Task: estimate the PBE0-D3(BJ)//ωB97X-D3(BJ) result for the gas-phase dissociative electron attachment e⁻ + InMe(OtBu) → InMe⁻ + OtBu (remark: not checked against measurements).
Answer: thermochemical threshold energy at 0 K 1.67 eV

Q: What does B2GP-PLYP-D3(BJ)//ωB97X-D3(BJ) give for the gas-phase ion-pair formation e⁻ + InMe(NMe2) → InMe⁺ + NMe2⁻ + e⁻ (remark: not checked against measurements)?
A: The thermochemical threshold energy at 0 K is 7.92 eV.

Task: estimate the r²SCAN-D4//ωB97X-D3(BJ) result for the gas-phase dissociative electron attachment e⁻ + iPr-fmd → CH3CHNCHNCH(CH3)2 + CH3⁻ (parent molecule: the neutral radical of the N,N'-diisopropylformamidinato ligand) (remark: not checked against measurements).
Answer: thermochemical threshold energy at 0 K 1.25 eV

Q: What does r²SCAN-D4//ωB97X-D3(BJ) give for the gas-phase dissociative ionization e⁻ + BCl(OH2) → BCl + H2O⁺ + 2 e⁻ (remark: not checked against measurements)?
A: The thermochemical threshold energy at 0 K is 12.47 eV.